First-principles data

| Formula | System | Theory | Remark | Result |
|---|---|---|---|---|
| Si(110) slab with H atoms on the remaining surface sites | cell's unreacted Si-H bonds (9, held in place) around the step Si2H6(g) → Si2H5* + H* (at two bonded surface atoms (bare Ge and bare Ge)), in-plane cell area of 1.3 nm² | PBEsol Born charges | not checked against measurements; the product may have lower forms; rough, from few k-points | summed infrared intensity of their stretches (after the step, field normal to the surface) 53 km/mol |
| hydroxylated α-Al2O3(0001), with 15.3 bridging OH per nm² | cell's unreacted O-H bonds (17, held in place) around the step O-HfCl3* + H2O → O-HfCl2(OH)* + HCl (earlier: HfCl4 binds at O-H and loses Cl as HCl), 1.4 nm² cell | PBEsol Born charges | not checked against measurements; rough, from few k-points | summed infrared intensity of their stretches (before the step, field normal to the surface) 318 km/mol |
| α-cristobalite SiO2(101) with 4.9 single silanols per nm² | cell's unreacted O-H bonds (4, held in place) around the step O-H* + SiMe2(NMe2)2 → O-SiMe(NMe2)2* + CH4, 1.6 nm² cell | PBEsol Born charges | not checked against measurements; the product may have lower forms; rough, from few k-points | summed infrared intensity of their stretches (after the step, field normal to the surface) 18 km/mol |
| Ge(111), with one H on each top Ge atom | cell's unreacted Ge-H bonds (8, held in place) around the step Ge-H* + HfCl4 → Ge-HfCl3* + HCl, 1.2 nm² cell | PBEsol Born charges | not checked against measurements; the product may have lower forms; rough, from few k-points | summed infrared intensity of their stretches (after the step, field normal to the surface) 101 km/mol |